First-principles data

r2SCAN gives La3Ga2Al3 (Cmcm) a bare Drude plasma energy of 2.32 eV, a lowest bare plasma energy over all polarisations of 1.80 eV, a first (lowest) plasmon energy of 12.62 eV, an αs (opaque sample) of 47 %, a visible light transmission (VLT) through a 10 nm film of 27 % and an energy width ΔE of the hyperbolic window of 0.00 eV.

r2SCAN predicts that Zn2Au4MgSr (R-3m, rhombohedral) (remark: metallic, and in good metals electrons carry most of the heat) has a Pugh's ratio B/G of 3.33, a longitudinal sound velocity vL of 3.04 km s⁻¹, a transverse sound velocity of 1.41 km s⁻¹, a mean sound velocity vm of 1.58 km s⁻¹, a characteristic Debye temperature Θ of 174 K and a minimum lattice thermal conductivity κ_min of 0.44 W/(m·K).

r2SCAN gives Zn6Au8Ag (R-3, rhombohedral) an average volume of silver atoms by Bader partitioning of 17.2 Å3, an average volume of gold atoms by Bader partitioning of 21.4 Å3 and an average volume of zinc atoms by Bader partitioning of 11.8 Å3.

r2SCAN+rVV10 shifted to the HSE06 gap predicts that C10H11Cl2N3Pd (P-1, triclinic) has a static refractive index n(0) of 1.80, a clamped-ion dielectric permittivity ε(∞) of 3.25, a refractive index n (λ = 589 nm) of 1.84, a birefringence in the long-wavelength limit of 0.226, a birefringence at 589 nm of 0.250 and an Abbe number of 26.

r2SCAN+SOC gives Ta2OTe4Br10 (P-1, triclinic) a spin-splitting energy ΔE (VB) of 0.00 meV, a spin-splitting parameter α of the valence band of 0.00 eV Å, a conduction band spin-splitting energy of 0.00 meV and a conduction-band spin-splitting coefficient α of 0.00 eV Å.

r2SCAN gives CeCu2Sn2 (P4/nmm) an absolute value of the spin moment μS at the Ce site (SOC included) of 1.03 μB.

r2SCAN gives Ga2CuSe3S (P1, triclinic) a bulk modulus under hydrostatic loading of 39.6 GPa.

r2SCAN+SOC gives C8H8N2O4S2 (P-1, triclinic) a spin-splitting energy ΔE (VB) of 0.00 meV, a spin-splitting parameter α of the valence band of 0.00 eV Å, a conduction band spin-splitting energy of 0.00 meV and a conduction-band spin-splitting coefficient α of 0.00 eV Å.

r2SCAN gives Cu10MgO2(PO4)6 (P-1) a VB1–VB2 splitting in the spin channel of the VBM of 0.00 eV.

r2SCAN gives Nb5Si3B (P63/mcm) an electronic DOS at the Fermi energy of 0.46 per eV per atom.

r2SCAN gives Tc3P (I-42m, tetragonal) an ε1 at 633 nm of 1.5 and an imaginary part of the relative permittivity at 633 nm of 39.

r2SCAN predicts that GaCuTa (Amm2, orthorhombic) has an absorptive part of the interband relative permittivity at 3 eV of 14 and an absorptive part of the interband relative permittivity at 5 eV of 12.

HSE06 gives DyNd2Rb3Se6 (C2/m, monoclinic) (remark: 4f levels left out) a calculated band-gap energy of 2.66 eV.

r2SCAN predicts that ZnCuTiZr (Pma2, orthorhombic) has an electronic DOS at the Fermi energy of 0.62 per eV per atom.

r2SCAN+rVV10 predicts that Bi6Y5Ca (C2/m, monoclinic) has an electronic DOS at the Fermi energy of 0.20 per eV per atom.

r2SCAN predicts that ordered K2Cd0.5Zn0.5Ge (C2/m, monoclinic) has an EFG tensor eigenvalue Vzz for K of -1.14 ×10²¹ V/m², an electric field gradient asymmetry η at the potassium nucleus of 0.36, an unsigned quadrupole coupling constant (QCC) of K of 1.67 MHz, a highest K NQR frequency of 0.852 MHz, an EFG tensor eigenvalue Vzz for Cd of -26.8 ×10²¹ V/m² and an electric field gradient asymmetry η at the cadmium nucleus of 0.25.